We ran r2SCAN on a Mg atom occupying a Cr lattice site (4-fold site) in cubic C₆Cr₂₃ in Fm3̄m (1 in 23) and found that its lattice parameter a is 10.55 angstrom, its mean dopant–neighbour distance over the 4 closest atoms is 2.684 angstrom and its atomic volume change ΔΩ/Ω0 is 1.960 %.
We ran PBEsol on the hexagonal Al₆Au₃Sr₂ (101̄0) surface in P6̄2m (6.9 Å film) and found that its work function is 3.54 eV.
We ran r2SCAN+SOC on the tetragonal InNp₂Pt₂ (100) surface in P4/mbm (7.6 Å film) and found that its density of states within about 0.2 eV of the Fermi energy is 0.827 states/eV per atom, its largest local magnetic moment (spin contribution) is 3.918 Bohr magnetons and its maximum absolute m_orb over all atomic sites is 1.422 Bohr magnetons.
We ran LDA on In substituting for Al (3-fold site) in YAl3C3 in P63/mmc (1 in 18) (remark: doubtful: it includes the strain energy of another functional's geometry) and found that its energy of substitution is 2.59 eV.
When the orthorhombic BRu₃ (110) surface in Cmcm (8.0 Å film) is calculated with r2SCAN, the computed band gap is 0.00 eV.
When a neutral Fe antisite on the Pt site (next to 8 Fe and 4 Pt) in orthorhombic Fe₅Pt₃ in Cmmm (32-atom cell, Pt-rich) is calculated with PET-OMat-S (machine-learned potential), the defect formation energy is 0.83 eV.
We ran MACE-MPA-0 (machine-learned potential) on hexagonal CoSnTi in P6₃/mmc and found that its C44 is 41.20 GPa, its Poisson's ratio (Voigt–Reuss–Hill average) is 0.396, its longitudinal sound speed in the polycrystalline material is 4.948 km/s, its transverse elastic wave velocity in the polycrystal is 2.057 km/s and its ΘD (elastic) is 276.5 K.
We ran r2SCAN on a neutral Pd vacancy (site 1 of 3) in PdNi2Se2 in C2/m (40-atom cell) and found that its avg. 1NN radial relaxation around the defect (+ outward, − inward) is 0.063 angstrom and its maximum atomic displacement in the host lattice is 0.145 angstrom.
We ran HSE06 on a neutral In vacancy (site 3 of 3) in monoclinic In₅S₇ in C2/m (36-atom cell) and found that its density of states within about 0.4 eV of the Fermi energy is 0.002 states/eV per atom.
When monoclinic Co₂Cu₃Pt₄ in C2/m is calculated with PBEsol, the computed band gap is 0.00 eV.
When N substituting for O in Li6CoO4 in P42/nmc (1 in 16) is calculated with TASK, the net spin magnetisation per cell is 13 Bohr magnetons and the largest local magnetic moment (spin contribution) is 2.852 Bohr magnetons.
We ran HSE06 on a neutral Mg vacancy in tetragonal Ga₅Mg₂ in I4/mmm (28-atom cell) and found that its density of states within about 0.4 eV of the Fermi energy is 0.261 states/eV per atom.
We ran HISS on monoclinic IrMo₄Nb₂Rh in Pm (remark: doubtful: it includes the strain energy of another functional's geometry) and found that its E_mix (ref. NbMo₂Ir and NbMo₂Rh, both Ama2) is -2.019 meV per atom.
We ran HSEsol on the tetragonal Ag₂PdY₃ (110) surface in P4/mmm (10.0 Å film) and found that its computed band gap is 0.00 eV.
We ran vdW-DF-cx on a neutral Rh vacancy in monoclinic Mg₂RhZr in C2/m (32-atom cell) and found that its density of states within about 0.4 eV of the Fermi energy is 0.638 states/eV per atom.
We ran HSE06 on orthorhombic Cd₂Hg₂STe₃ in Pmm2 and found that its computed widest gap in the density of states around EF is 0.668 eV and its computed energy gap between occupied and unoccupied states is 0.668 eV.
We ran r2SCAN on the (010) surface of AuAg3 in Cmcm (9.9 Å film) and found that its avg. NN distance rNN is 2.852 angstrom, its slab thickness between the outermost nuclei is 8.294 angstrom and its closest atom–atom distance is 2.809 angstrom.
When a Cd atom occupying a W lattice site in monoclinic tungsten diphosphide (1 in 12) is calculated with r2SCAN, the density of states within about 0.4 eV of the Fermi energy is 0.295 states/eV per atom.
We ran r2SCAN on the tetragonal SbZn₂Zr (100) surface in I4̄m2 (6.0 Å film) and found that its avg. NN distance rNN is 2.781 angstrom, its slab thickness between the outermost nuclei is 4.494 angstrom and its closest atom–atom distance is 2.683 angstrom.
When the orthorhombic O₅RuW (100) surface in Pmma (9.6 Å film) is calculated with r2SCAN, the surface energy σ is 1.00 J/m².
When a C atom occupying a N lattice site (site 1 of 4) in monoclinic Ba₂N₃Ta in C2/c (1 in 12) is calculated with DD-r2SCANH, the computed energy gap between occupied and unoccupied states is 1.339 eV, the net spin magnetisation per cell is 1 Bohr magnetons and the largest local magnetic moment (spin contribution) is 0.291 Bohr magnetons.
When the (100) surface of MnCoZn2 in I4/mmm (3.6 Å film) is calculated with LDA, the computed band gap is 0.00 eV.
When MnTe4 in P4/mcc is calculated with r2SCAN (remark: not the ground state; doubtful: it relaxed to a cell whose proportions differ from the given one's by over 8%), the average volume per atom is 30.8 A^3/atom.
We ran r2SCAN on the rhombohedral BaMgPdSr (112̄0) surface in R3m (6.9 Å film) and found that its work function is 2.69 eV.
When the cubic Cl₃FrTl (110) surface in Fm3̄m (7.8 Å film) is calculated with r2SCAN+D4, the EA is 4.38 eV.
When the (010) surface of Sr2Au3Ag in Cm (4.7 Å film) is calculated with r2SCAN, the surface energy σ is 0.86 J/m².
We ran MS1 on the tetragonal BeMgSe₂ (110) surface in I4̄2d (4.0 Å film) and found that its ionization energy is 6.48 eV.
When the monoclinic CN₂Zr₈ (010) surface in C2/m (11.5 Å film) is calculated with MS-B86bl, the density of states within about 0.2 eV of the Fermi energy is 0.820 states/eV per atom.
When Ga substituting for Ni in LaNiO2 in P4/mmm (1 in 8) is calculated with HSE06, the density of states within about 0.4 eV of the Fermi energy is 0.048 states/eV per atom, the spin polarization around the Fermi energy is -29.21 %, the net spin magnetisation per cell is 1.27 Bohr magnetons and the largest local magnetic moment (spin contribution) is 1.294 Bohr magnetons.
We ran r2SCAN+D3(BJ) on monoclinic CASN in P2₁ and found that its effective mass of electrons is 1.11 m0.
We ran r2SCAN on a Cl atom occupying a B lattice site (site 2 of 2) in beta-molybdenum diboride (1 in 16) and found that its density of states within about 0.4 eV of the Fermi energy is 0.273 states/eV per atom.
When tetragonal GeTiY in I4/mmm is calculated with PBEsol, the computed band gap is 0.00 eV.